DFT results

BaAu2GeSeS3 (P1, no. 1); r2SCAN+rVV10; energy above hull (E_hull): 32 meV atom⁻¹; cohesive energy Ec: 4.06 eV/atom; calculated density: 6.37 g/cm^3; ΔHf (incl. SOC): -0.823 eV/atom